{"compound": "Si", "system": "Mn on a lattice site (MnSi), charge -2, spin 5/2, about Td symmetry, nucleus: Si with 4 Si at 2.33 to 2.36 Å, 3.87 Å from the atom with the most spin, mean of 12 alike", "method": "DFT-HSE06", "Voronoi spin population of the atom [electrons]": 0.015, "atomic s spin population ρs (PAW sphere) [electrons]": 0.002, "integrated p spin density inside the atomic PAW sphere [electrons]": 0.003, "Nd↑ − Nd↓ in the atom's PAW sphere [electrons]": 0.001}
{"compound": "low quartz (SiO2)", "system": "Ga-C pair (GaSi–CO), charge 0, spin 1/2, about C1 symmetry, nucleus: Si with 4 O at 1.61 to 1.64 Å, 2.91 Å from the atom with the most spin", "method": "r²SCAN on HSE06 geometries", "Voronoi spin population of the atom [electrons]": 0.011}
{"compound": "β-Si3N4", "space_group": "P63/m", "system": "P substituting for N (PN), charge +1, spin 1/2, on the N site with 3 Si at a mean 1.73 Å, about C3h symmetry, nucleus: Si with 4 N at 1.72 to 1.74 Å, 3.97 Å from the atom with the most spin, mean of 6 alike", "method": "r²SCAN on HSE06 geometries", "remark": "this charge is never the stable one", "Voronoi spin population of the atom [electrons]": 0.000}
{"compound": "4H-SiC", "system": "H-Ge pair (H_i–Ge_Si), 4H polytype, charge 0, spin 1/2, on the quasi-cubic site of Si, about Cs symmetry, nucleus: C with 3 Si at 1.87 to 1.90 Å, 1 Ge at 1.96 Å and 1 H at 2.11 Å, 2.11 Å from the atom with the most spin, mean of 2 alike", "method": "r²SCAN on HSE06 geometries", "remark": "this charge is never the stable one", "Voronoi spin population of the atom [electrons]": 0.035}
{"compound": "m-HfO2", "system": "H-C pair (H_i–C_O), charge 0, spin 1/2, on the O site with 3 Hf at a mean 2.08 Å, about C1 symmetry, nucleus: Hf with 6 O at 2.03 to 2.27 Å and 1 C at 2.30 Å, 2.3 Å from the atom with the most spin", "method": "DFT-HSE06", "remark": "this charge is never the stable one", "Voronoi spin population of the atom [electrons]": 0.042, "atomic s spin population ρs (PAW sphere) [electrons]": 0.002, "integrated p spin density inside the atomic PAW sphere [electrons]": 0.003, "Nd↑ − Nd↓ in the atom's PAW sphere [electrons]": 0.033}